DFT results

cadmium cyanamide in I-4m2 / r²SCAN / crystallographic density D_x: 3.78 g/cm^3 / energy above the lowest-energy combination of other phases: 68 meV per atom / cohesive energy of the solid: 4.52 eV per atom
Al2O2Se in Cmc21 / r²SCAN+rVV10 / ω_max(Γ) without LO-TO splitting: 729 cm^-1 / dominant Raman peak position (120–400 cm⁻¹ window): 160 cm^-1 / scattering efficiency S of the strongest band at Raman shifts from 120 to 400 cm⁻¹: 343.5 10⁻⁹ per cm and steradian / total Raman dS/dΩ (non-LO modes, 120–400 cm⁻¹): 733.7 10⁻⁹ per cm and steradian / fraction of the full spectrum's integrated Raman intensity due to the strongest line from 120 to 400 cm⁻¹: 39 %
NaLiNiH5 in Pmmm / r²SCAN / heat of formation: -0.26 eV per atom
SrPd2Bi2 in P2_1/m / r²SCAN+rVV10 / solar absorptance of a flat surface: 41 % / localised surface plasmon Q factor (−ε_1/ε_2) for 350 nm light: 0.00 / second-highest principal plasma energy divided by the highest: 0.99
CsGeBr3 in Amm2 / r²SCAN+rVV10 / total magnetic moment per atom: 0.00 μ_B/atom
ordered Ba0.25Sr0.75 in Pm-3m / GGA-PBEsol / total magnetic moment per atom: 0.00 μ_B/atom
CsI3Br in P-6m2 / r²SCAN+rVV10 / heat of formation: -0.74 eV per atom
LuPtZn in Pnma / GGA-PBEsol / volume per atom: 18.1 Å³/atom
Sr2Pt in Pnma / r²SCAN / heat of formation: -0.67 eV per atom
ThOs2 in Fd-3m / GGA-PBEsol / 300 K nanowire resistivity for a square cross section 8 nm on a side: 121.4 μΩ·cm
CaCuN in P4_2/mmc / r²SCAN / heat of formation: -0.65 eV per atom
RbLuS2 in R-3m / r²SCAN+rVV10 / heat of formation: -2.13 eV per atom
CaB2C6 in P6/mmm / r²SCAN / heat of formation: -0.22 eV per atom
TiSi11N16 in P-4 / HSE / calculated band-gap energy: 3.99 eV
K2Li2TiSe4 in Ibam / r²SCAN / volume per atom: 26.3 Å³/atom
Sc4ZrRe2C7 in Cmmm / r²SCAN+rVV10 / volume per atom: 12.2 Å³/atom
half-Heusler ScNiBi / HSE / calculated band-gap energy: 0.27 eV
CsBaSb in Pnma / r²SCAN+rVV10 / total magnetic moment per atom: 0.00 μ_B/atom
ordered Mg0.5Cd0.5SnO3 in R3 / HSE / calculated band-gap energy: 3.23 eV
TiCuAl2 in P4/mmm / r²SCAN / ω_log: 23.3 meV / λ⟨ω²⟩ (r2SCAN): 148 meV²
rubidium magnesium iodide in R-3 / r²SCAN+rVV10 / K_0: 17 GPa
palladium hydride in R3m / linear response in PBEsol / EPC constant λ: 1.76
Li4BeP2 in P-4m2 / HSE / heat of formation: -0.57 eV per atom
BaSb3 in C2/m / r²SCAN+rVV10, from the optical spectrum / ħω_p (Drude): 1.67 eV
Sr8TiSn3O16 in Immm / r²SCAN / total magnetic moment per atom: 0.00 μ_B/atom
Sr2TiNbO6 in I4/m / r²SCAN, Reuss's bound at 300 K / r2SCAN Reuss-averaged bulk modulus at 300 K: 172 GPa
LaPdSn3 in I4mm / r²SCAN with the coupling to phonons / electronic heat capacity coefficient γ_el (r2SCAN functional): 3.78 mJ/(mol K²)
Ca2H3Br in P-3m1 / r²SCAN+rVV10 / calculated band-gap energy: 2.09 eV
tetragonal RbCrF3 perovskite / r²SCAN+rVV10 / heat of formation: -2.92 eV per atom
BaHf2SnO6 in Cm / r²SCAN+rVV10 / crystallographic density D_x: 8.18 g/cm^3 / cohesive energy of the solid: 6.83 eV per atom
cesium hafnium iodide in P-3m1 / r²SCAN / heat of formation: -1.44 eV per atom
CaNi2B2N in I4/mmm / r²SCAN / ρ(300 K): 26.3 μΩ·cm